First-principles data

When K$_{2}$HgSe$_{2}$ (C2/m, monoclinic) is calculated with optPBE-vdW, the hole mass (harmonic mean over directions) is 1.019 m_e.
When MgBi$_{4}$O$_{8}$ (P$\bar{1}$, triclinic) is calculated with HSE06, the formation energy is -1.25 eV/atom.
When K2Ba2SbBi (P4mm) is calculated with PET-OMAD-S (machine-learned potential), the lowest optical phonon at the zone centre (negative if imaginary) is -26.38 cm⁻¹.
We ran PET-OMat-S (machine-learned potential) on V$_{5}$In$_{4}$ (I4/mmm, tetragonal) and found that its elastic constant C44 is 50.71 GPa, its Poisson's ratio (Hill average) is 0.372, its longitudinal speed of sound in a polycrystal is 4.469 km/s, its transverse speed of sound in a polycrystal is 2.017 km/s and its elastic Debye temperature is 261.6 K.